We ran r²SCAN on a complex of Zr replacing Ga and a missing O atom in beta-gallium sesquioxide (on the Ga site with 6 O neighbours at a mean 2.00 Å and the O site with 3 Ga neighbours at a mean 1.87 Å, net spin 0 μB at charge +1 and 1 μB at charge 0) (remark: the pair isn't bound at some charges; one charge would lose its carrier to a band; such barriers missed their lab check, and real ones can be far lower) and found that its height of the crossing point above the initial-state minimum in the configuration coordinate diagram, electron capture at q = +1 is 0.36 eV.
We ran HSE06 on a complex of O replacing N and a missing Ga atom in wurtzite gallium mononitride (P63mc, No. 186) (net spin 1 μB at charge +1 and 2 μB at charge 0) (remark: the spin is unsure; may be a broken-symmetry spin state; the carrier changes its orbital on the way; from an extrapolated curve; such barriers missed their lab check, and real ones can be far lower) and found that its ΔE_b for hole capture, q = 0 (classical, from potential energy curves along the configuration coordinate) is 0.02 eV.
When a complex of Ba replacing Hf and H at an interstitial site in monoclinic hafnium(IV) oxide (net spin 1 μB at charge 0 and 0 μB at charge -1, in a metastable form at charge -1) is calculated with HISS (remark: one charge is never the lowest (negative U); such barriers missed their lab check, and real ones can be far lower), the height of the crossing point above the initial-state minimum in the configuration coordinate diagram, electron capture at q = 0 is 1.09 eV and the non-radiative electron-capture barrier by Marcus theory, starting from charge state 0 is 1.56 eV.
We ran HISS on Si on Hf's site in HfZrO4 (Pc) (net spin 1 μB at charge +1 and 0 μB at charge 0) (remark: it has rearranged away from the named sites; such barriers missed their lab check, and real ones can be far lower) and found that its height of the crossing point above the initial-state minimum in the configuration coordinate diagram, electron capture at q = +1 is 1.96 eV and its non-radiative electron-capture barrier by Marcus theory, starting from charge state +1 is 1.67 eV.
We ran DD-r2SCAN on Ti replacing Al in wurtzite aluminium nitride (net spin 0 μB at charge +1 and 1 μB at charge 0) (remark: from an extrapolated curve; such barriers missed their lab check, and real ones can be far lower) and found that its height of the crossing point above the initial-state minimum in the configuration coordinate diagram, electron capture at q = +1 is 1.02 eV.
When N replacing O in monoclinic zirconium(IV) oxide (on the O site with 3 Zr neighbours at a mean 2.09 Å, net spin 1 μB at charge +2 and 0 μB at charge +1, in a metastable form at charge +1) is calculated with DD-r2SCAN (remark: it has rearranged away from the named sites; one charge is never the lowest (negative U); the host also self-traps holes; from an extrapolated curve; such barriers missed their lab check, and real ones can be far lower), the ΔE_b for hole capture, q = +1 (classical, from potential energy curves along the configuration coordinate) is 0.12 eV.
We ran HISS on Cu at an interstitial site in corundum (aluminum(III) oxide) (net spin 1 μB at charge 0 and 0 μB at charge -1, in a metastable form at charge 0) (remark: one charge is never the lowest (negative U); one vibration describes it poorly; such barriers missed their lab check, and real ones can be far lower) and found that its height of the crossing point above the initial-state minimum in the configuration coordinate diagram, electron capture at q = 0 is 0.01 eV and its non-radiative electron-capture barrier by Marcus theory, starting from charge state 0 is 0.01 eV.